First-principles data

* BeZnTe$_2$ [Cm], In substituting for Zn (site 2 of 2), 1 in 8: DFT-LDA (remark: doubtful) total magnetic moment per cell 0.319 μB, highest spin magnetic moment among all atomic sites 0.050 μB
* CoAgCu$_3$ [I4mm], neutral vacant Cu site (next to 4 Ag, 4 Co and 4 Cu), 25-atom cell: r2SCAN+rVV10 total magnetic moment per cell 9.4 μB, highest spin magnetic moment among all atomic sites 1.953 μB
* HfZrPtS6 [P3m1], As substituting for S (site 5 of 6), 1 in 24: TASK total magnetic moment per cell 0.981 μB, highest spin magnetic moment among all atomic sites 0.191 μB
* InS, Ge substituting for In in a sheet, 1 in 18: PBEsol+D3(BJ) (remark: doubtful) total magnetic moment per cell 0.500 μB, highest spin magnetic moment among all atomic sites 0.089 μB
* ScTaFe4 [F-43m], Hf substituting for Ta, 1 in 4: HISS (remark: doubtful) total magnetic moment per cell 31 μB
* In$_2$GaPAs$_2$ [Pm], Sn substituting for As (site 4 of 4), 1 in 8: r2SCAN meta-GGA (remark: doubtful: the moment doesn't fit the electron count, so bands are partly filled on this k-mesh) total magnetic moment per cell 0.630 μB, highest spin magnetic moment among all atomic sites 0.136 μB
* SrHgAs$_2$O$_7$ [P-1], Ag substituting for Hg, 1 in 4: mTASK total magnetic moment per cell 0.998 μB, highest spin magnetic moment among all atomic sites 0.507 μB
* YMoN$_3$ [C2/c], vanadium substituting for Mo, 1 in 8: GGA-PBEsol total magnetic moment per cell 0.926 μB, highest spin magnetic moment among all atomic sites 0.271 μB
* bixbyite Sc$_2$O$_3$, Sn substituting for Sc (site 2 of 2), 1 in 16: GGA-PBEsol total magnetic moment per cell 1 μB, highest spin magnetic moment among all atomic sites 0.203 μB
* ZrGe$_2$O$_6$ [C2/c], Bi substituting for Zr, 1 in 4: HLE17 total magnetic moment per cell 1.004 μB, highest spin magnetic moment among all atomic sites 0.199 μB
* NbGaF$_6$ [R-3], Zr substituting for Nb, 1 in 4: r2SCAN meta-GGA (remark: doubtful) total magnetic moment per cell 1 μB
* NiCu$_5$Al$_4$ [P3m1], Sn substituting for Al (site 1 of 4), 25% Sn: DFT-LDA (remark: doubtful) total magnetic moment per cell 0.006 μB, highest spin magnetic moment among all atomic sites 0.006 μB
* Rb$_2$SeCl$_6$ [Fm-3m], neutral Cl-on-Se antisite, 36-atom cell: GGA-PBEsol total magnetic moment per cell 1 μB, highest spin magnetic moment among all atomic sites 0.346 μB
* beta-MgMoO$_4$, Ga substituting for Mg (site 2 of 2), 25% Ga: rev-vdW-DF2 total magnetic moment per cell 1 μB, highest spin magnetic moment among all atomic sites 0.237 μB
* RbSbS$_2$ [P-1], As substituting for S (site 4 of 4), 1 in 16: r2SCAN+D3(BJ)-ATM total magnetic moment per cell 1 μB
* Ba2FeWO6 [Fm-3m], Al substituting for Fe, 1 in 4: HSE06 hybrid DFT total magnetic moment per cell 11 μB, highest spin magnetic moment among all atomic sites 3.611 μB